{"formula": "gas-phase reaction Ru(C2H5)Cp(CO)2 + Si(NH2)(OSiH3)3 → Ru(NHSi(OSiH3)3)Cp(CO)2 + C2H6", "case": "second reactant: a molecular model of an amino group on oxide; surface modeled: silicon oxynitride", "xc": "ωB97M-V//ωB97X-D3(BJ)", "Eckart tunnelling correction κ for the highest-energy TS at 100 °C": 1.6, "Eckart tunnelling correction κ for the highest-energy TS at 200 °C": 1.3, "Eckart tunnelling correction κ for the highest-energy TS at 300 °C": 1.2, "Eckart tunnelling correction κ for the highest-energy TS at 400 °C": 1.2}
{"formula": "short-circuited asymmetric capacitor of tetragonal BaTiO3 (001) (P4mm) on SrRuO3(001) with SrO termination, topped by Al(001)", "case": "17 cation planes thick, ending in TiO2, cubic perovskite SrRuO3 and fcc Al strained to fit the film, abrupt single-domain model, polarized away from the top interface", "xc": "r2SCAN+rVV10", "remark": "not checked against measurements; an electrode reconstructed; carriers spilled into the film in r2SCAN+rVV10, so barriers and fields reflect a pinned band edge, not the interface", "zero-field P⊥ of the film-center structure [μC cm⁻²]": 37.6}
{"formula": "amorphous InGaZnO4 (cooled at 3 K/ps)", "case": "metal atom (of those within 4 Å) whose 1s level changes most at an O vacancy (charge +2)", "xc": "r2SCAN ΔSCF", "remark": "not checked against measurements; a learned potential made the glass; without the cell's charged background, about 0.2 eV higher per unit of positive charge; some sites include a lasting rearrangement of the glass", "mean shift in In 3d core-electron binding energy (ΔCEBE) across 15 sites where the atom is indium, measured from that element's average in the defect-free film [eV]": 0.31, "lowest In 3d chemical shift from the mean indium binding energy in the defect-free film (15 sites where the atom is indium) [eV]": -0.02, "highest indium 3d binding-energy shift among the 15 sites occupied by indium, with that element's mean in the defect-free film taken as zero [eV]": 0.94, "In 3d BE shift vs. the defect-free film's In mean (average of the 5 sites with 4 O as bonded neighbors) [eV]": 0.42, "In 3d BE shift vs. the defect-free film's In mean (average of the 7 sites with 5 O as bonded neighbors) [eV]": 0.28, "In 3d BE shift vs. the defect-free film's In mean (average of the 3 sites with 6 O as bonded neighbors) [eV]": 0.22}
{"formula": "As2Se3", "sg": "C2/m", "case": "interstitial Ar", "xc": "r2SCAN+rVV10", "remark": "the guest may have taken a host atom's site; this charge state isn't settled", "minimum Ar–Se interatomic distance in charge state +2 [Å]": 2.92}
{"formula": "antipolar Pbca ZrO2 co-doped with 3.12% La on the cation sublattice and 1.56% H on the anion sublattice", "case": "stress-free, one quasi-random Zr31LaO63H cell", "xc": "r2SCAN+rVV10", "mean Bader net atomic charge on lanthanum [e]": 2.12, "mean Bader net atomic charge on zirconium [e]": 2.69, "mean Bader net atomic charge on oxygen [e]": -1.34, "mean Bader net atomic charge on hydrogen [e]": -0.63}
{"formula": "hydrogen adatom on the (111) face of iridium with a pre-existing C5H5 adlayer of 1.9 rings per nm²", "case": "1.61 nm² cell", "xc": "optB88-vdW//rev-vdW-DF2", "remark": "the same calculation in rev-vdW-DF2 missed its lab check on clean surfaces; the layer has a lower arrangement that the search missed", "formation energy with H2(g) as the reference state [eV]": -0.49}
{"formula": "beta-Si3N4", "sg": "P63/m", "case": "Mg on Si's site next to Si on N's site, on the N site with 3 Si neighbours at a mean 1.74 Å, net spin 1 μB at charge +2 and 0 μB at charge +1, in a metastable form at charge +1", "xc": "r2SCAN", "remark": "it has rearranged away from the named sites; a lower electronic state was found; such energies were too low in their lab check", "vertical photoluminescence energy for electron capture at charge +2 [eV]": 1.47, "vertical optical transition energy for electron ionization at q = +1 [eV]": 3.29, "vertical transition energy for radiative hole capture, initial charge state +1 [eV]": 1.70, "vertical photoionisation energy for hole release from charge state +2 [eV]": 3.52}
{"formula": "4H-CSi", "sg": "P63mc, #186", "case": "(S_C–As_Si) defect complex, in its lowest form at each charge", "xc": "r2SCAN", "remark": "the pair may not be bound; not checked against measurements", "relaxation volume ΔV_rel of the +3 charge state, Fermi energy at the valence band edge [Å^3]": 12.4, "relaxation volume at charge +3, Fermi level at the bottom of the conduction band [Å^3]": 13.4, "linear strain dependence of the formation energy under in-plane biaxial tension on (001), defect charge +3, Fermi level pinned at the valence band edge [meV/%]": -428, "minimum ∂E_form/∂ε over orientations, uniaxial tension along [100] with lateral relaxation, charge state +3, Fermi level at Ev [meV/%]": -173, "max ∂E_form/∂ε for [100] uniaxial stress, tension positive, maximum taken over orientations, charge state q = +3, εF = VBM [meV/%]": -170}
{"formula": "HfO2(-111) (monoclinic, hydroxylated, 2.3 terminal OH nm⁻² + 2.3 bridging OH nm⁻²)", "case": "C atom (in C2CoNO3; bonded to O and Co; one of 2 alike) of the adsorbed product of the step Co(CO)3(NO) → Co(CO)2(NO)* + CO, coverage 0.76 per nm²", "xc": "PBEsol ΔSCF on r2SCAN+rVV10 geometries", "remark": "its lab check passed, but had no case like this; the product may have lower forms; less sure, as electrons probably drifted into a level that the hole pulls down", "BE(C 1s) relative to E_vac of the surface prior to adsorption (single-line experimental calibration) [eV]": 292.00}
{"formula": "Rh atom inserted into amorphous GeSe2", "case": "charge +3, Fermi level at mid-gap, mean over cells' lowest sites", "xc": "r2SCAN", "remark": "not checked against measurements; a learned potential made the glass; the guest binds to a flaw of the glass in some cells; the glass settled further in some cells", "formation energy in the Rh-rich limit (bulk Rh reference) [eV]": 2.17, "E_sol vs. isolated Rh atom [eV]": -3.23}
{"formula": "unsupported 6-cation-layer ZrO2 (-111) slab cleaved from the monoclinic P21/c phase", "case": "with 2 H2O taken up on each face, doped with 1 Si for Zr per 44 Å² cell, dopants in the middle layers", "xc": "one-shot HSE06 on r2SCAN+rVV10 orbitals and geometries", "remark": "not checked against measurements", "dissolution energy of SiO2 (α-cristobalite) with formation of monoclinic ZrO2 [eV per Si]": 2.218}
{"formula": "gaseous SiMe3(dmp)", "case": "name: (3-dimethylaminopropyl)trimethylsilane", "xc": "binary-encounter-Bethe (BEB) theory on G0W0 levels//ωB97X-D3(BJ)", "remark": "this method missed its lab check", "peak total electron-impact ionisation cross-section [Å²]": 30.7}
{"formula": "Ta2Si", "sg": "I4/mcm", "case": "free-standing 1.17 nm thick (101) film, 18 atomic layers, both faces Ta-terminated and cut 0.34 Å above the next Si layer, 300 K, current along [1-1-1]", "xc": "PBEsol on rescaled r2SCAN geometries", "remark": "not checked against measurements", "G_ball/W (ΔEF = -0.2 eV) [G₀/nm]": 5.08, "G_ball/W (ΔEF = -0.1 eV) [G₀/nm]": 4.78, "G_ball/W (ΔEF = +0.1 eV) [G₀/nm]": 4.55, "G_ball/W (ΔEF = +0.2 eV) [G₀/nm]": 4.71}
{"formula": "(0001)-oriented hexagonal La2O3 with a hydroxylated surface (OH coverage: 10.0 nm⁻²)", "case": "band of the O-H stretch of weakly hydrogen-bonded OH bonded to Hf and two La (one mode per cell) at the reacting site after the step O-HfCl3* + H2O → O-HfCl2(OH)* + HCl (earlier: HfCl4 binds at O-H and loses Cl as HCl), 1.2 nm² cell", "xc": "rev-vdW-DF2", "remark": "one of several forms of this termination; the product may have lower forms", "⟨d⟩ of the stretching bonds [Å]": 0.979}
{"formula": "AsGa", "case": "(H_i–N_As) defect complex, net spin 0 μB at charge +1 and 1 μB at charge 0", "xc": "DD-r2SCAN", "remark": "such values missed their lab check", "Franck–Condon shift dFC in charge state +1, from the geometry of charge state 0 [eV]": 0.45, "Huang–Rhys factor S for relaxation in charge state +1 from the geometry of charge state 0": 29, "effective phonon energy ħΩ in charge state +1, along the +1/0 configuration coordinate [meV]": 15, "Franck–Condon shift dFC in charge state 0, from the geometry of charge state +1 [eV]": 0.37, "Huang–Rhys factor S for relaxation in charge state 0 from the geometry of charge state +1": 22, "effective phonon energy ħΩ in charge state 0, along the +1/0 configuration coordinate [meV]": 17}
{"formula": "SeZn", "case": "point defect As_Se, in its lowest form at each charge", "xc": "HSE06", "remark": "not checked against measurements", "acceptor level (0/-) above Ev [eV]": 0.58, "linear pressure coefficient of ε(0/-1) − E_VBM [meV/GPa]": -10, "pressure coefficient of the depth of the (0/-1) charge transition level below the conduction band edge [meV/GPa]": 82, "lab value": "SeZn (F-43m): defect level above the valence band 110 meV (for As, acceptor, approximate value)"}
{"formula": "Si3H8 on the Si-terminated CoSi2(111) surface with a precoverage of 3.4 EtCp per nm²", "case": "1.49 nm² cell", "xc": "RPBE//rev-vdW-DF2", "remark": "the same calculation in rev-vdW-DF2 missed its lab check on clean surfaces; the layer has a lower arrangement that the search missed", "adsorption energy ΔE_ads (exothermic negative) [eV]": 0.34}
{"formula": "the aqueous cleavage of the Si-O bond of Si(CH3)2-O in the ring Si(CH3)2O(SiH2O) (a cluster model of a low-k organosilicate) by HF2⁻", "case": "3 further explicit waters, etchant at 1 mol/L, associative path", "xc": "ωB97M-V/SMD//B3LYP-D4", "remark": "this method missed its lab check; no saddle was found, so a constrained structure stands in for it", "electronic energy of the second saddle point (Si-O breaking) relative to the separated-reactant asymptote [kJ mol⁻¹]": -35.0}
{"formula": "reaction Ru(CH2CHCHCH2)(PhEt)* → Ru(cyclo[C(CHCH3)CHCHCHCHCH])(CH2CHCHCH2)* + H* on Ru(0001) precovered with 7.5 CO per nm²", "case": "1.59 nm² cell, PhEt: ethylbenzene", "xc": "RPBE//rev-vdW-DF2", "apparent activation barrier, referenced to the gas-phase reactant [eV]": 3.82, "ΔETS relative to the clean surface (gas-phase reference for both) [eV]": 3.66}
{"formula": "hydroxylated (001) surface of anatase TiO2 with 4.7 terminal OH groups per nm²", "case": "Ti atom (in C2H7O3Ti; bonded to 3 O, and to 2 O of the surface) of the adsorbed product of the step O-Ti(OMe)3* + H2O → O-Ti(OH)(OMe)2* + MeOH (earlier: Ti(OMe)4 monomer binds at O-H and loses OMe as MeOH), coverage 0.78 per nm²", "xc": "r2SCAN ΔSCF on r2SCAN+rVV10 geometries", "remark": "its lab check passed, but had no case like this; the real surface's full reconstruction is left out; its calibration, in a metal, may not carry over; the product may have lower forms; less sure for a transition metal in a compound", "BE(Ti 2p3/2) relative to E_vac of the surface prior to adsorption (single-line experimental calibration) [eV]": 463.09}
{"formula": "amorphous In-Ga-Zn oxide (In:Ga:Zn = 1:2:1)", "case": "Ga atom (bonded to 4 O; to 5 O without the defect; 2.10 Å from the defect) at an O vacancy (charge +2; the missing O was bonded to 2 Ga and 2 Zn; nearest metals Ga at 2.1 Å, Zn at 2.2 Å, Zn at 2.5 Å, Ga at 2.6 Å and Ga at 3.4 Å)", "xc": "LAK on r2SCAN geometries", "remark": "such values missed their lab check; a learned potential made the glass", "C_Q(⁷¹Ga) [MHz]": 22.1}
{"formula": "OZn", "case": "point defect Ru_Zn", "xc": "DD-RSH-CAM", "remark": "less sure for a partly filled d or f shell; the host's gap may be too wide", "triple donor level (3+/2+) above Ev [eV]": 0.96, "triple donor level (3+/2+) below Ec [eV]": 2.98}
{"formula": "gas-phase CoCl2 + (CH3)3CNH2 ⟶ Co((CH3)3CNH)Cl + HCl", "xc": "r2SCAN-D4//ωB97X-D3(BJ)", "remark": "the same calculation in ωB97M-V missed its lab check on transition metals' reaction enthalpies", "298 K reaction enthalpy [kJ mol⁻¹]": 68.9}
{"formula": "C", "sg": "Fd-3m, #227", "case": "point defect Fe_C, charge -1, spin 1/2, about C3v symmetry, nucleus: C with 3 C at 1.49 to 1.52 Å and 1 Fe at 1.75 Å, 1.75 Å from the atom with the most spin, mean of 3 alike", "xc": "DD-PBE0 on HSE06 geometries", "¹³C Fermi contact term a [MHz]": -13.8, "axial component b of the carbon-13 hyperfine tensor (A∥ = a + 2b) [MHz]": 1.12, "atomic spin population (Voronoi partitioning) [electrons]": 0.004}